Simulation summary

MgPbSn4Se6 in #10, neutral vacancy on the Sn sublattice (site 2 of 2), 24-atom cell; r2SCAN; mean outward shift of the defect site's first shell of neighbours: 0.053 Å; largest shift of a host atom: 0.224 Å
CuIn2Sb2 in #14; PET-OMAD-S (machine-learned potential); formation energy: 0.02 eV per atom
GaAlPAs in Pmm2, Zn substituting for Al, 1 in 8; HSE06; computed widest gap near the Fermi level: 1.762 eV; computed gap between filled and empty levels: 0.000 eV
CaZrP2 in R3m, (11-20) surface, 9.4 Å film; r²SCAN+SOC; electron affinity: 3.87 eV